{"formula": "GaMg", "sg": "Pm3̄m, no. 221", "xc": "r2SCAN meta-GGA", "mass per unit volume [g/cc]": 4.182, "avg. NN distance r_NN [Å]": 2.894, "unit cell dimension a [Å]": 3.342, "average of the 8 shortest interatomic distances from the Mg site [Å]": 2.894}
{"formula": "Ge₃N₄O₂Si", "sg": "P1, no. 1", "xc": "HSE06 hybrid DFT", "remark": "doubtful: it includes the strain energy of another functional's geometry", "formation energy referenced to the Cc phases of Ge₂N₂O and Si₂N₂O [meV atom⁻¹]": -4.442}
{"formula": "Co₃IrZr₂", "sg": "R3̄m, no. 166", "xc": "HSE06 hybrid DFT", "remark": "without LO-TO splitting", "highest optical phonon frequency at Γ [1/cm]": 308}
{"formula": "Hf₂O₈PbSn", "sg": "C2, no. 5", "xc": "MACE-MPA-0 (machine-learned potential)", "remark": "doubtful", "volume [Å³/atom]": 12}
{"formula": "AsIn₄N₃", "sg": "P3m1, no. 156", "xc": "HSE06 hybrid DFT", "calculated bandgap [eV]": 0.0}
{"formula": "r-BN", "sg": "R3m", "case": "+2% uniaxial strain along [11-20]", "xc": "rev-vdW-DF2", "E_strain [meV atom⁻¹]": 8.909, "σ (uniaxial, tension positive) [GPa]": 15.97}
{"formula": "LaPtSn", "sg": "P6̄m2, no. 187", "xc": "rev-vdW-DF2", "average DOS within approximately ±0.4 eV of the Fermi level [states/eV per atom]": 0.549}
{"formula": "Ti2CSi", "sg": "Imm2", "xc": "DFT (PBEsol)", "volume [Å³/atom]": 12}
{"formula": "ordered Sn₀.₅Ge₂.₅C", "sg": "R3m, no. 160", "case": "under biaxial strain of +1.5% in the (0001) plane", "xc": "PET-OMAD-S (machine-learned potential)", "volume [Å³/atom]": 19}
{"formula": "Cd₂S₄SeZn₃", "sg": "Imm2, no. 44", "xc": "DFT (PBEsol)", "effective mass of electrons [mₑ]": 0.13}
{"formula": "Au₂MgMnN₂Pd₄", "sg": "I4/mmm, no. 139", "xc": "AM05", "remark": "not the ground state", "magnetic moment [μB/atom]": 0.3}
{"formula": "Al₃AsN₂", "sg": "P6₃mc, no. 186", "xc": "mTASK", "average DOS within approximately ±0.4 eV of the Fermi level [states/eV per atom]": 0.050}
{"formula": "CSn₉", "sg": "R3m, no. 160", "xc": "HSE06 hybrid DFT", "volume [Å³/atom]": 31}
{"formula": "NiPd₅", "sg": "Cmmm, no. 65", "xc": "HSE06 hybrid DFT", "calculated bandgap [eV]": 0.0}
{"formula": "S₃SnTeTi", "sg": "P3m1, no. 156", "xc": "HSE06+D3(BJ)", "calculated bandgap [eV]": 0.0}
{"formula": "Ga₂Ge₂O₇", "sg": "C2/m, no. 12", "xc": "DFT (PBEsol)", "m_h* (harmonic average over directions) [mₑ]": 1.878, "shear modulus (VRH average) [GPa]": 56.53, "E_VRH [GPa]": 151.3, "polycrystalline Poisson's ratio ν (Hill average)": 0.338, "polycrystalline longitudinal sound velocity [km/s]": 6.624}
{"formula": "n = 3 Ruddlesden-Popper Ba₄O₁₀Pb₃", "xc": "SOGGA", "volume [Å³/atom]": 16}
{"formula": "GeIn₂MgN₄", "sg": "I4̄2m, no. 121", "xc": "PBEsol on HSE06 bands + SOC", "isotropic average of the electron mobility at T = 300 K [cm²/Vs]": 1085, "electron mobility perpendicular to the c axis at 300 K [cm²/Vs]": 1098, "c-axis electron mobility μ_n (300 K) [cm²/Vs]": 1060, "p-type carrier mobility at 300 K (orientational average) [cm²/Vs]": 51.91, "μ_h (⊥ c, 300 K) [cm²/Vs]": 50.18, "hole mobility along the c axis at 300 K [cm²/Vs]": 55.38}
{"formula": "C₂F₄", "sg": "P2₁/c, no. 14", "case": "at p = 2 GPa", "xc": "rVV10", "volume [Å³/atom]": 11}
{"formula": "CHf₃N₃Nb", "sg": "Immm, no. 71", "xc": "r2SCAN meta-GGA", "electrical resistivity at 300 K [μΩ cm]": 26}
{"formula": "AgCdGeNaO₄", "sg": "I4̄, no. 82", "case": "lattice parameters set to NaAgCdPbO₄ values", "xc": "SevenNet-l3i5 (machine-learned potential)", "lowest ω_opt(Γ) (< 0 if imaginary) [1/cm]": 33.98}
{"formula": "La₂OTe₂", "sg": "Ibam, no. 72", "xc": "MACE-MPA-0 (machine-learned potential)", "heat of formation [eV/atom]": -2.3}
{"formula": "ordered Sn₀.₂Si₀.₄Ge₀.₄", "sg": "Cm, no. 8", "case": "at p = 1.5 GPa", "xc": "r2SCAN meta-GGA", "longest Si bond length in the first coordination shell [Å]": 2.583, "(V − V_0)/V_0 [%]": -1.962}
{"formula": "W6RhNi", "sg": "Pm-3", "xc": "DFT (PBEsol)", "lowest ω_opt(Γ) (< 0 if imaginary) [1/cm]": 68.01}